Computed values

r²SCAN gives Er4Sc2O9 in C2/m (remark: 4f moments left out) a total magnetic moment per atom of 0.00 μB per atom.
r²SCAN gives TiTaTc in P4mm a total magnetic moment per atom of 0.00 μB per atom.
r²SCAN gives Mn₃Ni₂Ga in Pmmm a total magnetic moment per atom of 1.44 μB per atom.
GGA-PBE predicts that beryllium fluoride (BeF₂) in P4̄m2 has a total magnetic moment per atom of 0.00 μB per atom.
r2SCAN+rVV10 gives Rb₂GdCl₅ in Cmcm (remark: the magnetic order is undecided) a total magnetic moment per atom of 0.88 μB per atom.
GGA-PBE predicts that FeTeCl₇ in R3m has a total magnetic moment per atom of 0.00 μB per atom.
r2SCAN+rVV10 gives Cs2NaYBi2 in Ibam a total magnetic moment per atom of 0.00 μB per atom.
r2SCAN+rVV10 predicts that RbMn3CrO8 in P-3m1 has a total magnetic moment per atom of 0.00 μB per atom.
r2SCAN+U gives Ba₄Fe₃O₈ in I4/mmm a total magnetic moment per atom of 0.00 μB per atom.
r²SCAN predicts that KTlTe₂ in I4/mcm has a total magnetic moment per atom of 0.00 μB per atom.
r²SCAN gives SrCaFe₂O₅ in P4/mmm a total magnetic moment per atom of 1.11 μB per atom.
r²SCAN gives Rb₃Au₃Sb₂ in R3̄m a total magnetic moment per atom of 0.00 μB per atom.